DFT results

With r²SCAN+rVV10, we obtain for tetragonal (P42/nmc) HfO2 with Gd on 6.25% of the cation sites and compensating vacancies on 1.56% of the O sites (clamped to the polar phase's (111) plane at 0% biaxial strain, in its own lowest orientation, one quasi-random Hf30Gd2O63 cell) (remark: the tetragonal cell is distorted, and is tetragonal only on average) a mass density of 10.369 g/cm^3 and an effective frequency of the polar phonons of 231 1/cm.
Calculations on a pair of neutral Na and Os atoms in vacuum (lowest electronic state found, relative to the separated-atom limit) with scalar-relativistic ωB97M-V (remark: not checked against measurements; lacks spin-orbit coupling, which matters here) yield an interaction energy ΔE_int at 0.9 Å of 151.2 eV, an interaction energy ΔE_int at 1 Å of 97.32 eV, an interaction energy ΔE_int at 1.1 Å of 62.47 eV, an interaction energy ΔE_int at 1.2 Å of 40.39 eV, an interaction energy ΔE_int at 1.3 Å of 26.09 eV and an interaction energy ΔE_int at 1.4 Å of 16.98 eV.
With rev-vdW-DF2, we obtain for B-substituted θ-CuAl2(001) (Al-terminated, one Al → B, site depth 2.3 Å) (off-site relaxation of B) (remark: this method missed its lab check on pure metals; metastable, as a structure with a displaced host atom lies lower; reference state: run without spin, though it may be magnetic) an energy of the impurity at this site relative to the same kind of site 4.7 Å deep (negative means more stable here) of 0.11 eV.
Calculations on Re on Si's site in alpha-quartz SiO2 [P3221] (net spin 4 μB at charge -1 and 3 μB at charge -2, in a metastable form at charge -2) with r2SCAN meta-GGA (remark: the spin is unsure; a lower electronic state was found; one vibration describes it poorly; such values missed their lab check) yield a Huang–Rhys factor S for relaxation in charge state -1 from the geometry of charge state -2 of 140, an effective phonon energy ħΩ in charge state -1, along the -1/-2 configuration coordinate of 18 meV, a Huang–Rhys factor S for relaxation in charge state -2 from the geometry of charge state -1 of 40, an effective phonon energy ħΩ in charge state -2, along the -1/-2 configuration coordinate of 23 meV and a 0 K emission peak width (FWHM) for capture of a VBM hole by the -2 charge state of 0.58 eV.
Calculations on the reaction Mo((CH3)3CN)2(N(CH3)2)2* → Mo((CH3)3CN)2(CH3NCH2)(N(CH3)2)* + H* on Mo(321) with rev-vdW-DF2 (remark: this method missed its lab check; only an estimate, as no saddle converged; further bonds break past the saddle) yield a barrier height from the adsorbed reactant to the transition state of 0.44 eV and a transition-state level on the energy profile, with the gas-phase reactant as zero of -4.17 eV.
Calculations on an In atom (bonded to 5 O; 2.97 Å from the defect) at interstitial H (charge +1; as a hydroxyl; nearest metals In at 2.6 Å, In at 2.7 Å, In at 2.7 Å, In at 2.8 Å and In at 3.0 Å) in amorphous indium zinc oxide with an atomic In:Zn ratio of 5:1 with r2SCAN meta-GGA (remark: not checked against measurements; a learned potential made the glass; without the cell's charged background, about 0.2 eV higher per unit of positive charge; with the core hole its sign may differ) yield a ΔE_B(In 1s, initial state) with respect to the pristine-film In average of 0.44 eV and an initial-state In 1s core-level binding energy shift relative to the same atom in the defect-free structure of 0.17 eV.
With HSE06 hybrid DFT, we obtain for Au_ads on free-standing monolayer puckered GeS (remark: such sites, shapes and spins missed their lab check) a height of the Au atom above the outermost atomic plane (q = 0) of 1.22 Å, a Bader charge of the Au atom in charge state 0 of -0.22 e, a net magnetic moment from spin at q = -1 of 0.0 Bohr magnetons, a minimum Au–Ge distance for defect charge -1 of 2.53 Å, a height of the Au atom above the outermost atomic plane (q = -1) of 1.35 Å and a Bader charge of the Au atom in charge state -1 of -0.43 e.
With RPBE//rev-vdW-DF2, we obtain for Ni(cyclo[CCHCHCHCH])(NO) adsorbed on Ni-terminated δ-Ni2Si(100) (axes b < a < c) (remark: the same calculation in rev-vdW-DF2 missed its lab check) a reaction energy of formation from solid nickel and the gases CH4, NH3, H2O and H2 of 9.29 eV.